Calculated properties

[PBEsol] Hf₀.₅Zr₀.₅O₂ with the monoclinic P21/c structure, Be acceptors on 3.12% of the cation sublattice, O-site vacancies (1.56%) providing charge compensation, fully relaxed, single Zr₁₆Hf₁₅BeO₆₃ SQS: direction-averaged clamped-strain static permittivity = 19.0, smallest principal static relative permittivity, strain-clamped = 15.8, middle principal static relative permittivity at fixed strain = 20.0, greatest principal value of the static relative permittivity tensor at zero strain change = 21.3
[PBEsol] Hf₀.₅Zr₀.₅O₂ with the monoclinic P21/c structure, Ba acceptors on 3.12% of the cation sublattice, O-site vacancies (1.56%) providing charge compensation, epitaxially strained to the (001) plane of the polar phase at 0% biaxial strain, in its own lowest-energy orientation, single Zr₁₆Hf₁₅BaO₆₃ SQS (remark: not checked against measurements): direction-averaged clamped-strain static permittivity = 19.8, static permittivity normal to the film at fixed strain, with its long axis along the film's normal and its twofold axis in the film's plane = 16.7, mean electronic dielectric constant = 5.15, smallest principal static relative permittivity, strain-clamped = 16.3, middle principal static relative permittivity at fixed strain = 21.5, greatest principal value of the static relative permittivity tensor at zero strain change = 21.6
[PBEsol] tetragonal (P42/nmc) Hf0.5Zr0.5O2 with Sn on 6.25% of the cation sites, clamped to the polar phase's (111) plane at 0% biaxial strain, in its own lowest orientation, one quasi-random Hf15Zr15Sn2O64 cell (remark: the same calculation in r2SCAN+rVV10 missed its lab check): direction-averaged clamped-strain static permittivity = 71.4, clamped static out-of-plane κ for a fourfold axis about 55° to the film normal = 79.9, smallest principal static relative permittivity, strain-clamped = 19.4, middle principal static relative permittivity at fixed strain = 81.9, greatest principal value of the static relative permittivity tensor at zero strain change = 113.0
[r2SCAN+rVV10] ZrO₂ in the tetragonal P42/nmc structure with Gd replacing 6.25% of the cations, charge-balanced by vacancies on 1.56% of the O sites, epitaxially strained to the (001) plane of the polar phase at -1% biaxial strain, in its own lowest-energy orientation, single Zr₃₀Gd₂O₆₃ SQS (remark: this method missed its lab check): direction-averaged clamped-strain static permittivity = 39.7, out-of-plane static dielectric constant (constant strain, c axis in plane) = 50.9, smallest principal static relative permittivity, strain-clamped = 20.7, middle principal static relative permittivity at fixed strain = 45.3, greatest principal value of the static relative permittivity tensor at zero strain change = 53.1
[r2SCAN+rVV10] HfO₂ in the tetragonal P42/nmc structure with Al replacing 12.5% of the cations, charge-balanced by vacancies on 3.12% of the O sites, fully relaxed, single Hf₂₈Al₄O₆₂ SQS (remark: this method missed its lab check; the tetragonal cell is distorted, and is tetragonal only on average): direction-averaged clamped-strain static permittivity = 32.1, smallest principal static relative permittivity, strain-clamped = 19.3, middle principal static relative permittivity at fixed strain = 29.3, greatest principal value of the static relative permittivity tensor at zero strain change = 47.7
[HSE06] polar orthorhombic (Pca21) Hf0.5Zr0.5O2 with Sm on 6.25% of the cation sites and compensating vacancies on 1.56% of the O sites, stress-free, one quasi-random Hf15Zr15Sm2O63 cell: direction-averaged clamped-strain static permittivity = 23.1, ε_aa(0) at fixed strain, a being the long axis = 20.0, constant-strain static dielectric constant, b-axis component = 24.4, ε_cc(0) at fixed strain, c being the polar axis = 25.1
[HSE06] tetragonal (P42/nmc) HfO₂ co-doped with Y on 6.25% and Ti on 3.12% of the cation sites, with compensating vacancies on 1.56% of the O sites, fully relaxed, single Hf₂₉Y₂TiO₆₃ SQS (remark: the same calculation in r2SCAN+rVV10 missed its lab check; the tetragonal cell is distorted, and is tetragonal only on average): direction-averaged clamped-strain static permittivity = 39.4, smallest principal static relative permittivity, strain-clamped = 20.2, middle principal static relative permittivity at fixed strain = 44.9, greatest principal value of the static relative permittivity tensor at zero strain change = 53.2
[r2SCAN+rVV10] Hf₀.₅Zr₀.₅O₂ in the monoclinic P21/c phase, epitaxially strained to the (111) plane of the polar phase at +3% biaxial strain, in its own lowest-energy orientation, single Hf₁₆Zr₁₆O₆₄ SQS (remark: not checked against measurements): direction-averaged clamped-strain static permittivity = 20.0, static κ normal to the film at fixed strain, with the long axis about 55° and the 2-fold axis about 55° off the film normal and the normal in the obtuse angle = 20.2, mean electronic dielectric constant = 4.86, smallest principal static relative permittivity, strain-clamped = 16.4, middle principal static relative permittivity at fixed strain = 20.9, greatest principal value of the static relative permittivity tensor at zero strain change = 22.6
[r2SCAN] polar orthorhombic (Pca21) HfO2 with uncompensated vacancies on 3.12% of the O sites, (111) film at 0% biaxial strain, Hf32O62 cell (remark: not checked against measurements): direction-averaged clamped-strain static permittivity = 21.8, static relative permittivity ε_r along the film normal at constant strain = 21.8, mean electronic dielectric constant = 5.05, ε_aa(0) at fixed strain, a being the long axis = 19.6, constant-strain static dielectric constant, b-axis component = 23.8, ε_cc(0) at fixed strain, c being the polar axis = 22.1
[LDA] TiO₂ in the rutile structure with Ti partially replaced by Sc and Sb (1 and 1, respectively, in 8 formula units), lowest arrangement found, stress-free, space group C2/m, the ideal rutile cell's axes a ≤ b, single domain at 0 K and fixed strain (remark: the same calculation in r2SCAN+rVV10 missed its lab check; undoped rutile TiO2 comes out much too soft): average total (electronic + ionic) dielectric constant = 104, ε_a(0) = 74.5, b-axis static k value = 74.5, static dielectric tensor component ε_cc = 162
[r2SCAN+rVV10 with PBEsol's Born charges and ε∞] perovskite CaTiO₃ with 1 Ca replaced by Y and 1 Ti by Al in a supercell of 8 formula units, one quasi-random atomic arrangement, lattice vectors frozen at their stress-free values, symmetry P1, pseudo-cubic axes a, b, c from shortest to longest, one domain at 0 K (remark: this method missed its lab check; the cell is polar, so this may be a frozen ferroelectric's response; r2SCAN+rVV10 overestimates undoped CaTiO3's permittivity): average total (electronic + ionic) dielectric constant = 120, ε_a(0) = 144, b-axis static k value = 120, static dielectric tensor component ε_cc = 96.4
[r2SCAN] monoclinic (P21/c) ZrO2 with Ge on 12.5% of the cation sites, with the dopants clustered on neighbouring sites, stress-free, Zr28Ge4O64 cell (remark: the monoclinic phase is strongly distorted): direction-averaged clamped-strain static permittivity = 20.7, smallest principal static relative permittivity, strain-clamped = 17.3, middle principal static relative permittivity at fixed strain = 21.2, greatest principal value of the static relative permittivity tensor at zero strain change = 23.6
[LDA] Ce-doped polar orthorhombic ZrO₂ (Pca2₁) with Ce on 6.25% of cation sites, (111) layer biaxially strained by +2%, one Zr₃₀Ce₂O₆₄ quasirandom cell, no configurational averaging (remark: not checked against measurements): direction-averaged clamped-strain static permittivity = 28.6, static relative permittivity ε_r along the film normal at constant strain = 27.7, mean electronic dielectric constant = 5.65, ε_aa(0) at fixed strain, a being the long axis = 23.6, constant-strain static dielectric constant, b-axis component = 30.7, ε_cc(0) at fixed strain, c being the polar axis = 31.6
[PBEsol] polar orthorhombic (Pca21) HfO2 with Nd on 12.5% of the cation sites and compensating vacancies on 3.12% of the O sites, stress-free, one quasi-random Hf28Nd4O62 cell (remark: the polar phase is strongly distorted): direction-averaged clamped-strain static permittivity = 25.6, ε_aa(0) at fixed strain, a being the long axis = 21.8, constant-strain static dielectric constant, b-axis component = 27.5, ε_cc(0) at fixed strain, c being the polar axis = 27.7
[r2SCAN+rVV10 with PBEsol's Born charges and ε∞] rutile TiO₂, C2/m film in (111) orientation, strained toward IrO₂ by 50% of the lattice mismatch, ideal rutile axes labeled so that a ≤ b, one domain, fixed lattice vectors, T = 0 K (remark: this method missed its lab check; its symmetry isn't settled; undoped rutile TiO2 comes out much too soft): average total (electronic + ionic) dielectric constant = 254, out-of-plane static κ = 264, ε_a(0) = 182, b-axis static k value = 182, static dielectric tensor component ε_cc = 396
[r2SCAN+rVV10] HfO₂:Y,Nb (6.25 and 6.25 cat%, respectively) in the monoclinic P21/c phase, epitaxially strained to the (001) plane of the polar phase at +2% biaxial strain, in its own lowest-energy orientation, single Hf₂₈Y₂Nb₂O₆₄ SQS (remark: not checked against measurements): direction-averaged clamped-strain static permittivity = 18.3, static relative permittivity perpendicular to the film, strain fixed, long and twofold axes in-plane = 21.0, mean electronic dielectric constant = 4.64, smallest principal static relative permittivity, strain-clamped = 15.0, middle principal static relative permittivity at fixed strain = 18.6, greatest principal value of the static relative permittivity tensor at zero strain change = 21.1